First-principles data

Zr2Si2TeSe [P4mm], +1% biaxial strain in the (110) plane by r2SCAN -> density of states within about 0.2 eV of the Fermi level 0.145 states/eV per atom, energy relative to the unstrained cell 1.853 meV/atom, mean in-plane stress, positive in tension 1.363 GPa
LiSnP [P6_3mc], on the lattice of LiZnP by r2SCAN (remark: doubtful) -> density of states within about 0.2 eV of the Fermi level 0.346 states/eV per atom
Co2N [Pnnm], +5.4% shear strain between [010] and [100] by LAK -> density of states within about 0.2 eV of the Fermi level 0.750 states/eV per atom
beta-molybdenum diboride, at 2.5 GPa by r2SCAN -> density of states within about 0.2 eV of the Fermi level 0.296 states/eV per atom